Simulation summary

- TiSi$_2$ (titanium disilicide) (Fddd, No. 70), isolated 1.07 nm thick (001) slab, a < b < c setting, 5 atomic layers thick, ordered Cl adlayer on the top surface at 5.1 atoms/nm², T = 300 K, transport along [1-10]: PBEsol on rescaled r2SCAN geometries (remark: not checked against measurements; for the clean film: functionals differ widely on its moments) fraction of the adsorbate-free film's ballistic conductance along the same lattice direction 0.906
- TaP (tantalum phosphide) (I4$_1$md, No. 109), isolated 0.57 nm thick (001) slab, asymmetric slab of 4 atomic layers, ordered F adlayer (9 atoms/nm²) on the Ta-terminated top surface, 300 K, transport along the higher-conductivity in-plane <100> direction: DFT-r2SCAN (remark: not checked against measurements; for the clean film: magnetic here, unlike the bulk, perhaps spuriously; for the clean film: functionals differ widely on its moments) fraction of the adsorbate-free film's ballistic conductance along the same lattice direction 2.15